the gas-phase ligand exchange MoO2(acac)2 + Al(CH3)2Cl → MoO2(acac)Cl + Al(acac)(CH3)2 (acac: acetylacetonate) was studied in ωB97M-V//ωB97X-D3(BJ) (remark: not checked against measurements), where its activation enthalpy ΔH‡ at 298 K for the singlet pathway from isolated reactants equals -68.0 kJ mol⁻¹.
Within PBE0-D3(BJ)//ωB97X-D3(BJ), the gas-phase insertion TaH3Cp2 + SiF2 → TaH2(SiHF2)Cp2 (remark: the same calculation in ωB97M-V missed its lab check on activation energies) is found to have an activation enthalpy ΔH‡ at 298 K for the singlet pathway from isolated reactants of -33.8 kJ mol⁻¹.